Simulation summary

Calculations on the (110) facet of half-Heusler NiMnSb (4.1 Å film) with GGA-PBEsol yield a γ_surf of 1.42 J m⁻².
With GGA-PBEsol, we obtain for LiSrIn3P4 in P-43m, cubic a cell volume per atom of 25.8 Å³/atom.
Calculations on the (11-20) surface of AuCuSnBi in P3m1 (6.7 Å film) with GGA-PBEsol yield a density of states within about 0.2 eV of the Fermi energy of 0.530 states/eV per atom.
Calculations on a neutral O vacancy (4-fold site) in Cs3ScV2O8 in P-3m1 (28-atom cell) with r2SCAN0 yield a calculated largest gap near E_F of 2.778 eV and a calculated E_LUMO − E_HOMO of 2.389 eV.
Calculations on BaNi2As2 in C2/m with GGA-PBE (remark: doubtful: it includes the strain energy of another functional's geometry) yield a heat of formation of -0.66 eV per atom.
Calculations on WS2 in P63/mmc, hexagonal with PBE+D3(BJ) yield a heat of formation of -0.95 eV per atom. When it is measured, the formation enthalpy is -259.4 kJ/mol (hexagonal, 298 K).
With GGA-PBEsol, we obtain for NaLiS3 in Cmc21, orthorhombic a heat of formation of -0.73 eV per atom.
With GGA-PBEsol, we obtain for an As atom occupying a Si lattice site (AsSi) (site 1 of 4) in W3MoSi8 in P2/m, monoclinic (12.5% As) a density of states within about 0.4 eV of the Fermi energy of 0.212 states/eV per atom.
Calculations on Au3In2Bi in C2/m, monoclinic with GGA-PBE yield a unit-cell parameter a of 9.018 Å, a b-axis length of 5.388 Å, a c of 5.917 Å, a D_calc of 12.06 g/cm3, a mean NN distance of 2.943 Å and a lattice parameter β (conventional cell) of 99.51 degrees.
With LDA, we obtain for a 2D sheet of HfSn2Te3Se3 a density of states within about 0.4 eV of the Fermi energy of 0.294 states/eV per atom.
Calculations on MnP-type NiGe with GGA-PBEsol yield a heat of formation of -0.37 eV per atom.
With GGA-PBE, we obtain for Sc6AlInN8 in P2/m, monoclinic a cell volume per atom of 11.4 Å³/atom.